Calculations on MgAl2O4 (magnesium aluminium oxide) in Fd-3m (spinel-type structure, shear on the (111) plane in the [-1-12] direction, remaining stresses relaxed to zero) with GGA-PBEsol (remark: past the first instability in r2SCAN) yield a true (Cauchy) shear stress when sheared by 24.5% of 18.4 GPa, a true (Cauchy) shear stress when sheared by 28% of 19.3 GPa, a true (Cauchy) shear stress when sheared by 29.4% of 19.4 GPa, a true (Cauchy) shear stress when sheared by 31.5% of 19.2 GPa and a true (Cauchy) shear stress when sheared by 35% of 17.7 GPa.